Simulation summary

* monoclinic ReW16MnS36 (Pm): r²SCAN+rVV10 mass per unit volume 7.38 g/cm³, energy relative to competing phases 35 meV atom⁻¹, atomisation energy per atom 5.61 eV atom⁻¹
* orthorhombic Pd3As2Se4 (Pbca): PBEsol magnetization M 0.0 μB/atom
* tetragonal La2Sr29O32 (I4/mmm): r²SCAN bulk elastic modulus 92 GPa
* cubic RhCa6Ba2 (Fm-3m): r²SCAN+rVV10 mass per unit volume 2.70 g/cm³, energy relative to competing phases 13 meV atom⁻¹, atomisation energy per atom 2.73 eV atom⁻¹, DOS(E_F) 1.06 per eV per atom
* Li4Cd3Ga (P-4m2): r²SCAN+rVV10 elongation of the equilibrium morphology 1.03, flatness of the Wulff polyhedron 1, Wulff-averaged surface energy 0.85 J m⁻², formation energy of a 5 nm nanoparticle -0.157 eV atom⁻¹, degree of sphericity of the equilibrium crystal habit 0.93
* CaPd6Ag (P4/mmm), interstitial B: r²SCAN single-atom boron binding energy in the host 1.90 eV, partial atomic volume of a single added B atom 7.9 Å³, ΔM_tot of the cell on adding one B atom 0.00 Bohr magnetons
* trigonal ScGeAsO6 (P312): r²SCAN+rVV10 E_form -2.3 eV atom⁻¹
* rhombohedral WTi2B7 (R-3m): r²SCAN magnetization M 0.0 μB/atom